Compound & Symmetry & Case & Functional & Bulk elastic modulus [GPa] & observed \\
\hline
Cs$_{2}$LiCo(CN)$_{6}$ & No. 225 & spin polarization neglected & r2SCAN+rVV10 & 32 & - \\
Os$_{2}$CuSnSb$_{4}$ & No. 121 & - & DFT-r2SCAN & 71 & - \\
ordered CdSe$_{0.5}$S$_{0.5}$ & No. 26 & - & DFT-r2SCAN & 56 & - \\
FeBe$_{2}$ & No. 189 & - & DFT-PBE & 177 & - \\
ordered K$_{0.5}$Li$_{1.5}$Te & No. 129 & - & DFT-r2SCAN & 24 & - \\
chalcopyrite CuAlS2 & I-42d & - & DFT-PBE & 80 & bulk modulus 94 GPa (chalcopyrite) \\
NaSrSb & No. 189 & - & DFT-r2SCAN & 31 & - \\
U2Fe2Sn & P4/mbm & no spin & DFT-r2SCAN & 164 & - \\
ScTi$_{2}$B$_{2}$N$_{2}$ & No. 166 & - & DFT-PBE & 243 & - \\
UOCl$_{3}$ & No. 136 & - & r2SCAN+rVV10 & 25 & - \\
EuAuSi & No. 194 & - & DFT-r2SCAN & 73 & - \\
Pb$_{2}$AlSbO$_{6}$ & No. 146 & - & r2SCAN+rVV10 & 45 & - \\
NaVMoO6 & Cm & - & r2SCAN+rVV10 & 65 & - \\
TaOs$_{2}$B$_{6}$ & No. 63 & spin polarization neglected & DFT-r2SCAN & 321 & - \\
Th$_{3}$Ni$_{3}$Sb$_{4}$ & No. 220 & - & r2SCAN+rVV10 & 116 & - \\
YTaOs$_{4}$ & No. 216 & - & DFT-PBE & 249 & - \\